Computed values

crystal; symmetry; functional; formation enthalpy [eV/atom]
Hf₂Ta₃Ge₄; P2₁/c; r2SCAN meta-GGA; -0.59
chalcopyrite silver aluminum sulfide; -; HSE06+D3; -0.88
α-hafnium diantimonide; -; r2SCAN meta-GGA; -0.47
Sc₄Nb₃Sb(PO₄)₈(SO₄)₄; P1; r²SCANh; -2.47